Simulation summary

We ran a tunnelling model on r2SCAN (VASP, relaxed) on B substituting for Si on the film side of the interface between Si and amorphous Ti$_{0.50}$Si$_{0.50}$ (sample 8, site 11, coordinated by 7 Ti and 2 Si) and found that its log₁₀(ρ$_c$ in Ω·cm²) is -8.84. We ran a tunnelling model on r2SCAN (VASP, relaxed) on Se for Si in plane 5 (site 1, with 1 Ge and 3 Si as neighbours) at a contact of amorphous Ti0.33(Si,Ge)0.67 on Si0.5Ge0.5, sample 4 and found that its log₁₀(ρ$_c$ in Ω·cm²) is -9.45. When Al_Si at the a-Ti$_{0.50}$Si$_{0.50}$/Si contact (plane 4, site 6, 4 Si neighbours, wide sample 6) is calculated with a tunnelling model on r2SCAN (VASP, relaxed), the log₁₀(ρ$_c$ in Ω·cm²) is -9.24. When Ga_Si at the a-Ti$_{0.33}$(Si,Ge)0.67/Si$_{0.5}$Ge$_{0.5}$ contact (sample 3, plane 3, site 1, neighbours: 1 Ge, 3 Si) is calculated with a tunnelling model on HSE06+SOC, the log₁₀(ρ$_c$ in Ω·cm²) is -9.28. When the carbon impurity occupying silicon site 1 in plane 3, surrounded by 4 Si, at an amorphous Zr$_{0.50}$Si$_{0.50}$ contact on silicon (sample 3) is calculated with a tunnelling model on r2SCAN (VASP, relaxed), the log₁₀(ρ$_c$ in Ω·cm²) is -9.28. We ran a tunnelling model on r2SCAN (VASP, relaxed) on the In-for-Si substitution in layer 3 of wide a-Ti$_{0.50}$(Si,Ge)0.50/Si$_{0.5}$Ge$_{0.5}$ interface sample 1 (site 1, NN: 2 Ge + 2 Si) and found that its log₁₀(ρ$_c$ in Ω·cm²) is -9.26. We ran a tunnelling model on HSE06+SOC on P for Si in plane 2 (site 4, with 1 Ni and 4 Si as neighbours) at a contact of amorphous Ni0.50Si0.50 on Si, sample 2 and found that its log₁₀(ρ$_c$ in Ω·cm²) is -9.15. When the Al-for-Ge substitution on the amorphous side of the Ti$_{0.50}$(Si,Ge)0.50/Si$_{0.5}$Ge$_{0.5}$ junction (sample 4, site 3, local environment: 4 Ti, 2 Ge, 1 Si) is calculated with a tunnelling model on r2SCAN (our DFT code, unrelaxed, k points: 4), the log₁₀(ρ$_c$ in Ω·cm²) is -9.10.